Simulation summary

- AuNiCr$_2$ (space group P4/mmm, No. 123), +2.4% strain along [110], no Poisson relaxation: r²SCAN average DOS within approximately ±0.4 eV of the Fermi level 1.184 states/eV per atom, largest local spin magnetic moment μ$_{spin}$ 3.479 μB, energy difference ΔE with respect to the unstrained lattice 4.544 meV atom⁻¹, uniaxial normal stress (compression negative) 4.522 GPa
- Hf$_4$S (space group Pm-3m, No. 221): r2SCAN+rVV10 average volume per atom 21.5 Å^3/atom
- IrSi4O10 (space group P4/ncc): HSE06+D3 average volume per atom 14.1 Å^3/atom
- marcasite-type IrN$_2$: LDA average DOS within approximately ±0.2 eV of the Fermi level 0.370 states/eV per atom
- Zn$_3$Cd$_2$Se$_3$Te$_2$ (space group Cm, No. 8): PET-OMAD-S+D3(BJ) (machine-learned potential) K$_0$ 57 GPa
- AuCs$_5$AsP (space group R-3m, No. 166), R-3m ordering, 0% unlike pairs: HSE06 calculated VBM–CBM gap 1.43 eV
- GeZr6C6Sn (space group R3m): PBEsol formation energy per atom -0.03 eV/atom
- IrGdCa$_2$ (space group Cmcm, No. 63): PBEsol average DOS within approximately ±0.2 eV of the Fermi level 0.611 states/eV per atom, spin polarisation of the electronic states near the Fermi level 3.62 %, largest local spin magnetic moment μ$_{spin}$ 6.925 μB
- Ti4SnC2Se (space group P-6m2), at 10 GPa: PBEsol+DMFT highest long-lived on-site d-electron moment in the paramagnetic (PM) phase 0.059 μB, max. instantaneous d moment 1.575 μB, mass enhancement factor 1.110
- Pd$_5$VTe (space group P4/mmm, No. 123), +1.5% strain along [001], no Poisson relaxation: r²SCAN net spin moment 0.00 μ_B/atom
- Li2MnAlO4 (space group Pmn21): rSCAN largest local spin magnetic moment μ$_{spin}$ 3.601 μB
- AlGaY$_2$N$_4$ (space group C2/m, No. 12): r²SCAN Θ$_D$ (elastic) 525.7 K